Simulation summary

Task: estimate the r²SCAN result for Ta6C5 (C2/m).
Answer: net spin moment 0.00 μ_B/atom

Q: What does r²SCAN give for Ta2N3Cl (C2/m)?
A: The net spin moment is 0.00 μ_B/atom.

Q: What does r²SCAN give for Zr2W3Al (Amm2)?
A: The net spin moment is 0.00 μ_B/atom.

Q: What does r²SCAN give for HgGe2O5 (C2/c)?
A: The net spin moment is 0.00 μ_B/atom.

Task: estimate the r²SCAN result for InHfTe (P4/nmm).
Answer: net spin moment 0.00 μ_B/atom

Task: estimate the r²SCAN result for TaNb6W3 (P2_1/m).
Answer: net spin moment 0.00 μ_B/atom

Q: What does r²SCAN give for In3Sn4O12 (R3)?
A: The net spin moment is 0.00 μ_B/atom.

Task: estimate the r²SCAN result for GeSi7N16 (R-3).
Answer: net spin moment 0.00 μ_B/atom

Task: estimate the r²SCAN+rVV10 result for InGaTeO6 (P321).
Answer: net spin moment 0.00 μ_B/atom

Task: estimate the r²SCAN result for Ga2Ti2O7 (P2/m).
Answer: net spin moment 0.00 μ_B/atom

Task: estimate the r²SCAN result for V2SiO4 (Fd-3m).
Answer: net spin moment 0.00 μ_B/atom

Task: estimate the r²SCAN+rVV10 result for La2H4Br (R-3m).
Answer: net spin moment 0.00 μ_B/atom